First-principles data

hydroxylated (-111) surface of monoclinic HfO<sub>2</sub> (2.3 terminal OH/nm², 2.3 bridging OH/nm², 2.3 H<sub>2</sub>O/nm²), C atom (in C4F5; bonded to C and F, and to O of the surface) of reacted hexafluorobutadiene (split into F (on Hf) and C4F5 (on O)), surface coverage 0.76 nm⁻² / PBEsol ΔSCF on r²SCAN+rVV10 geometries (remark: not checked against measurements; other products may be lower) / C 1s core-level shift with respect to C bound to 2 F and another C in gaseous C<sub>4</sub>F<sub>6</sub>: -2.92 eV
(101)-oriented α-cristobalite SiO<sub>2</sub> with a single-silanol surface concentration of 4.9 × 10¹⁴ cm⁻², C atom (in C8H13HfO; bonded to 3 H and C) of the adsorbed product of the step O-H* + Hf(MeCp)2Me(OMe) → O-Hf(MeCp)Me(OMe)* + MeCpH, surface coverage 0.61 nm⁻² / r²SCAN ΔSCF on r²SCAN+rVV10 geometries (remark: not checked against measurements; the product may have lower forms) / core-level C 1s binding-energy shift (relative to C bonded to 3 H and C in gaseous Hf(MeCp)2Me(OMe)): 0.36 eV